DFT (r2SCAN) run on Ge in Fd-3m, ordered alloy with Sn on 1 of 16 Ge sites, neutral Ge15Sn cell of symmetry F-43m, in shear on (111) along [11-2], other stresses relaxed finished: strain perpendicular to the slip plane at a shear strain of 21% = 0.4 %, strain perpendicular to the slip plane at a shear strain of 24.5% = 0.4 %, strain perpendicular to the slip plane at a shear strain of 28% = 0.2 %, strain perpendicular to the slip plane at a shear strain of 31.5% = 0.2 %, strain perpendicular to the slip plane at a shear strain of 35% = -0.2 %, strain perpendicular to the slip plane at a shear strain of 38.5% = -0.4 %
DFT (r2SCAN) run on Ni₂Al₃ in P3̄m1, No. 164, D5₁₃, shear plane (101̄1), shear direction [1̄21̄0], other five stress components held at zero (remark: the indices depend on the axes' setting, which may be turned 180° about c from the usual one) finished: strain perpendicular to the slip plane at a shear strain of 21% = 0.6 %, strain perpendicular to the slip plane at a shear strain of 24.5% = 1.0 %, strain perpendicular to the slip plane at a shear strain of 28% = 1.8 %, strain perpendicular to the slip plane at a shear strain of 29.8% = 2.3 %, strain perpendicular to the slip plane at a shear strain of 31.5% = 3.2 %
DFT (r2SCAN) run on VN (vanadium mononitride) in Fm3̄m, No. 225, under (111)[112̄] shear, all other stress components relaxed (remark: in r2SCAN the structure is unstable, or nearly so, even before it's strained) finished: strain perpendicular to the slip plane at a shear strain of 1.4% = 0.0 %, strain perpendicular to the slip plane at a shear strain of 3.5% = 0.2 %, strain perpendicular to the slip plane at a shear strain of 7% = 0.7 %, strain perpendicular to the slip plane at a shear strain of 10.5% = 1.8 %, strain perpendicular to the slip plane at a shear strain of 14% = 3.3 %, strain perpendicular to the slip plane at a shear strain of 17.5% = 4.4 %
DFT (r2SCAN) run on RhSi (rhodium silicide) in P2₁3, No. 198, B20 structure, shear strain on (001) in the [100] direction, with all other stresses relaxed finished: strain perpendicular to the slip plane at a shear strain of 1.4% = 0.0 %, strain perpendicular to the slip plane at a shear strain of 3.5% = 0.0 %, strain perpendicular to the slip plane at a shear strain of 7% = 0.2 %, strain perpendicular to the slip plane at a shear strain of 10.5% = 0.4 %, strain perpendicular to the slip plane at a shear strain of 14% = 0.7 %, strain perpendicular to the slip plane at a shear strain of 15.8% = 0.8 %
DFT (r2SCAN) run on BeSe (beryllium selenide) in F4̄3m, No. 216, under (111)[11̄0] shear, all other stress components relaxed finished: strain perpendicular to the slip plane at a shear strain of 38.5% = 1.6 %, strain perpendicular to the slip plane at a shear strain of 39.4% = 2.0 %